the reaction Al(C2H5)3* + NiCl2* → Al(C2H5)3Cl* + NiCl* on Al/Ni-terminated NiAl(110) by rev-vdW-DF2 (remark: the saddle is only one stage's, and another may be higher; DFT didn't follow the whole path) → dTS(Ni-Cl), breaking bond 2.17 Å, dTS(Al-Cl), forming bond 3.67 Å, magnitude of the TS imaginary frequency with the slab atoms held fixed 20 1/cm, net Bader charge on the adsorbate in the activated complex -1.25 e, ZPVE correction to the forward barrier height -0.01 eV